Computed values

Mg3RhCu [Cmcm] was studied in r2SCAN, where its Bader volume averaged over Mg sites equals 6.8 Å³, its Bader volume averaged over Rh sites equals 35.8 Å³ and its Bader volume averaged over Cu sites equals 25.0 Å³.

C22H19CuN3O5S [P1] was studied in HSE06, where its computed Eg equals 3.2 eV.

ScCuSrSe3 [P21/m] was studied in r2SCAN, where its elastic stiffness constant C46 equals -0.5 GPa.

Within r2SCAN, CuAu4Zn5 [P4/mmm] is found to have an elastic stiffness constant C11 of 139 GPa, an elastic stiffness constant C12 of 133 GPa, an elastic stiffness constant C13 of 131 GPa, an elastic stiffness constant C33 of 153 GPa, an elastic stiffness constant C44 of 57.5 GPa and an elastic stiffness constant C66 of 61.3 GPa.

Within r2SCAN, BaGaAsO [P63mc] is found to have a Pugh's ratio B/G of 1.85, a longitudinal sound velocity of 4.33 km/s, a transverse speed of sound of 2.43 km/s, an average acoustic velocity of 2.70 km/s, a θD of 283 K and an amorphous limit of the lattice thermal conductivity of 0.63 W/m·K.

NbRb3F6 [P-1] was studied in r2SCAN shifted to the HSE06 gap, where its n (λ = 589 nm, E at 42° to b) equals 1.47, its refractive index n for 589 nm light polarised at 32° to the c axis equals 1.48 and its principal refractive index at 589 nm (8° from a) equals 1.49.

Cr2F7 [Imma] was studied in r2SCAN+U, where its shear modulus of elasticity equals 26.2 GPa, its Young's modulus equals 62.8 GPa, its Poisson ratio (ν) equals 0.20, its ρ equals 3.27 g/cm^3, its hydrostatic bulk modulus equals 17.6 GPa and its elastic anisotropy index Aᵁ equals 5.6.

SrAu5Sb2 [Immm] was studied in r2SCAN, where its first-neighbor distance r(Au–Sb) equals 2.68 angstrom and its first-neighbor distance r(Sr–Au) equals 3.45 angstrom.

IrBaO3 [C2/c] was studied in r2SCAN, where its unscreened plasma frequency equals 1.07 eV, its √⟨v_F²⟩ equals 1.23 ×10⁵ m/s, its λ × ρ0 equals 57.9 ×10⁻¹⁶ Ω m², its lowest plasma frequency ωp equals 0.82 eV, its maximum plasma frequency equals 1.42 eV and its product of bulk resistivity and mean free path (ρ0λ) along the optimal axis equals 35.8 ×10⁻¹⁶ Ω m².

Within r2SCAN, Al2Ga3Sc [Cmmm] is found to have a n(Al 3p) per atom summed over filled states of 1.9 and a band center ε_3p − EF of occupied Al states of -4.73 eV.

Within r2SCAN+rVV10, AuCa2P [R3m] is found to have an n-type DOS effective mass of 1.8 m0, a conduction band effective density of states Nc at 300 K of 6.1e+19 per cm³, an energy of the next conduction band above the lowest one of 1.85 eV, an effective mass of a hole (m*h) of 1.6 m0, a valence-band density-of-states effective mass of 5.2 m0 and an effective valence band density of states (300 K) of 3e+20 per cm³.

Within r2SCAN+rVV10 shifted to the HSE06 gap, OF2 [Pnma] is found to have a long-wavelength refractive index of 1.43, a clamped-ion dielectric permittivity ε(∞) of 2.05, a n(589 nm) of 1.44, a Δn(λ → ∞) of 0.331, a birefringence at a wavelength of 589 nm of 0.342 and a reciprocal dispersive power of 71.

In2Mg4Ba3 [C2/m] was studied in r2SCAN, where its electronic DOS at the Fermi energy equals 0.78 per eV per atom.

Within r2SCAN, Y5Ru2Bi [I4/mcm] is found to have a n(Bi 6p) per atom summed over filled states of 3.9 and a band center ε_6p − EF of occupied Bi states of -2.96 eV.

V4SiAs2 [I4/mcm] was studied in r2SCAN + spin-orbit coupling, where its V orbital magnetic moment (spin quantization axis along c) equals -0.010 μB and its orbital magnetic moment of vanadium with spins along the a axis equals -0.010 μB.

Within r2SCAN, Y6AuS5 [C2/m] is found to have an unscreened plasma frequency of 2.52 eV, a √⟨v_F²⟩ of 3.83 ×10⁵ m/s, a λ × ρ0 of 31.9 ×10⁻¹⁶ Ω m², a lowest plasma frequency ωp of 2.13 eV, a maximum plasma frequency of 2.77 eV and a product of bulk resistivity and mean free path (ρ0λ) along the optimal axis of 26.4 ×10⁻¹⁶ Ω m².